InSbSnS (space group R3m)
functional: r2SCAN
V/N: 31 Å3/atom

BaLaAu4 (space group P6/mmm), (11-20) face, d_slab = 4.8 Å
functional: r²SCAN+SOC
work function Φ: 3.9 eV

Cr4CoGaS8 (space group F-43m)
functional: r²SCAN+rVV10
maximum spin magnetic moment on a single atom: 2.828 Bohr magnetons

InAlTe3 (space group R3m), sheet, 1 layer
functional: HSE06+D3(BJ)
remark: doubtful: it includes the strain energy of another functional's geometry
formation energy: -0.3 eV/atom